DFT results

Sc2Ge (Pnma) by DFT-r2SCAN => net magnetization 0.00 Bohr magnetons per atom
SrMg30CrO32 (P4/mmm, tetragonal) by r2SCAN+U => net magnetization 0.06 Bohr magnetons per atom
Ni14RhZn (Amm2, orthorhombic) by DFT-r2SCAN => net magnetization 0.64 Bohr magnetons per atom
C28H26CuN4O10 (P-1, triclinic) by r2SCAN+rVV10 => net magnetization 0.01 Bohr magnetons per atom
Tl2GaCrF6 (Pmmn, orthorhombic) by r2SCAN+U => net magnetization 0.30 Bohr magnetons per atom
MgCr2Sb2(PO4)4 (P-1, triclinic) by r2SCAN+U => net magnetization 0.32 Bohr magnetons per atom
Eu2AlSbO7 (Imma, orthorhombic) by DFT-r2SCAN => net magnetization 1.09 Bohr magnetons per atom
BaOs2O6 (P-31m, trigonal) by DFT-r2SCAN => net magnetization 0.00 Bohr magnetons per atom